| formula | system | theory | remark | ΔE_uptake of the ligand [eV] |
|---|---|---|---|---|
| GaN(0001) at θ(F) = 0.75 ML with respect to top-layer Ga | reaction Ga* + F* + HNMe2(g) → Ga(NMe2)* + HF(g) at a top Ga atom (originally bonded to 3 N and 3 F), 1.40 nm² supercell | ωB97M-V//r2SCAN+rVV10 | not checked against measurements; the polar slab has an unscreened field | -0.08 |
| bare (100) facet of MgO | reaction Mg(dmae)* + Hdmae(g) → Mg(dmae)2* + H* (on O) (dmae = 2-dimethylaminoethoxide) at a top Mg atom (originally bonded to 5 O), 1.41 nm² supercell | RPBE//r2SCAN+rVV10 | not checked against measurements; a state may be metastable; crowded by its periodic images | 0.40 |
| AlN(0001) at θ(F) = 0.75 ML with respect to top-layer Al | reaction Al(OCH3)* + F* + Si(CH3)3(OCH3)(g) → Al(OCH3)2* + SiF(CH3)3(g) at a top Al atom (originally bonded to 3 N and 3 F), 1.33 nm² supercell | RPBE//r2SCAN+rVV10 | not checked against measurements; a state may be metastable; the polar slab has an unscreened field | -0.27 |
| fluorinated monoclinic HfO2(-111), with 18.3 F per nm² | reaction Hf* + PEt3(g) → Hf(PEt3)* at a top Hf atom (originally bonded to 6 F; already out on the surface, 6.3 Å from its lattice site), in a rebuilt form of the surface, 1.31 nm² cell | r2SCAN+rVV10 | not checked against measurements; the surface has many rebuilt forms, and lower ones may exist; the surface is metastable, as it has a lower form | -2.12 |
| MnCl2(10-14) | reaction MnBr* + Cl* + HBr(g) → MnBr2* + HCl(g) at a top Mn atom (originally bonded to 5 Cl), 1.58 nm² cell | r2SCAN+rVV10 | not checked against measurements | -0.10 |
| fluorinated rutile SnO2(110), with 9.3 F per nm² | reaction Sn* + F* + Zn(C2H5)2(g) → Sn(C2H5)* + ZnF(C2H5)(g) at a top Sn atom (originally bonded to 5 O and 1 F), 1.29 nm² cell | rev-vdW-DF2//r2SCAN+rVV10 | not checked against measurements; a state may be metastable; sensitive to the slab's thickness | -1.00 |
| six-coordinate site of α-AlF3(01-12) | reaction Al* + F* + Hdmae(g) → Al(dmae)* + HF(g) (dmae = 2-dimethylaminoethoxide) at a top Al atom (originally bonded to 6 F), 1.92 nm² supercell | r2SCAN+rVV10 | not checked against measurements | -0.94 |
| ZrF4 (β polymorph), (-111) surface | reaction ZrH* + F* + SiH4(g) → ZrH2* + SiH3F(g) at a top Zr atom (originally bonded to 6 F), 1.80 nm² supercell | HSE06-D3(BJ)//r2SCAN+rVV10 | not checked against measurements | 0.73 |
| CuCl(110) | reaction Cu* + Cl* + H2(g) → CuH* + HCl(g) at a top Cu atom (originally bonded to 3 Cl), 1.60 nm² cell | HSE06-D3(BJ)//r2SCAN+rVV10 | not checked against measurements; the whole slab distorted, so it may not be the real surface | 0.50 |
| (010) YF3 surface | reaction YBr2* + F* + SiBr4(g) → YBr3* + SiFBr3(g) at a top Y atom (originally bonded to 8 F), 1.66 nm² supercell | RPBE//r2SCAN+rVV10 | not checked against measurements | -0.04 |
| CaF2(111) | reaction Ca(C2H5)* + F* + Zn(C2H5)2(g) → Ca(C2H5)2* + ZnF(C2H5)(g) at a top Ca atom (originally bonded to 7 F), 1.52 nm² cell | rev-vdW-DF2//r2SCAN+rVV10 | not checked against measurements | 2.03 |
| fluorinated bixbyite Y2O3(111), F areal density 3.1 × 10¹⁴ cm⁻² | reaction Y* + PMe3(g) → Y(PMe3)* at a top Y atom (originally bonded to 3 O and 3 F), 1.94 nm² supercell | ωB97M-V//r2SCAN+rVV10 | not checked against measurements; a state may be metastable | -0.72 |
| amorphous HfF4 | reaction HfH3* + F* + H2(g) → HfH4* + HF(g) at a top Hf atom (originally bonded to 6 F), 1.39 nm² cell | rev-vdW-DF2//r2SCAN+rVV10 | not checked against measurements; includes a rearrangement of the surface; one site of one small amorphous model | 2.09 |
| GaF3 (01-12) facet at its site of sixfold coordination | reaction Ga(acac)2* + F* + Sn(acac)2(g) → Ga(acac)3* + SnF(acac)(g) at a top Ga atom (originally bonded to 6 F), 2.01 nm² supercell | rev-vdW-DF2//r2SCAN+rVV10 | not checked against measurements; a state may be metastable | 0.77 |
| amorphous ZrF4 | reaction Zr(CH3)3* + F* + Al(CH3)3(g) → Zr(CH3)4* + AlF(CH3)2(g) at a top Zr atom (originally bonded to 6 F), 1.39 nm² supercell | rev-vdW-DF2//r2SCAN+rVV10 | not checked against measurements; one site of one small amorphous model | 1.40 |
| bare alpha-Al2O3(0001) | reaction AlCl3(N2H4)* + N2H4(g) → AlCl3(N2H4)2* at a top Al atom (originally bonded to 3 O), 1.37 nm² supercell | rev-vdW-DF2//r2SCAN+rVV10 | not checked against measurements; a state may be metastable | -2.10 |
| 5-fold site on the ScF3(100) surface | reaction Sc(OH)* + F* + H2O(g) → Sc(OH)2* + HF(g) at a top Sc atom (originally bonded to 5 F), 1.62 nm² supercell | rev-vdW-DF2//r2SCAN+rVV10 | not checked against measurements; includes a rearrangement of the surface | 0.49 |
| (001) SnF4 surface | reaction SnH2* + F* + H2(g) → SnH3* + HF(g) at a top Sn atom (originally bonded to 6 F), 1.65 nm² supercell | ωB97M-V//r2SCAN+rVV10 | not checked against measurements; a state may be metastable | 1.18 |